DFT results

TiIrRhIn (space group I-4m2), biaxially strained by +1% in the (001) plane by PBEsol (remark: without LO-TO splitting) -> ω_max(Γ) 233 1/cm
double perovskite strontium aluminum tantalate (space group Fm-3m) by SG4 -> calculated band gap 3.6 eV